Simulation summary

gaseous RhH(CO)4, name: tetracarbonylhydridorhodium by ωB97X-D3(BJ) -> Rh-H distance 1.575 Å, shortest Rh-C distance (center to ligand) 1.957 Å, longest Rh-C distance (center to ligand) 1.979 Å, smallest C-Rh-C angle 97 degrees, largest C-Rh-C angle 119 degrees, smallest C-Rh-H angle 83 degrees
gaseous RhH2F⁻, doublet, anion of: fluorodihydridorhodium by ωB97X-D3(BJ) -> Rh-H distance (center to ligand) 1.551 Å, Rh-F distance 2.075 Å, smallest F-Rh-H angle 146 degrees, largest F-Rh-H angle 147 degrees, H-Rh-H angle 67 degrees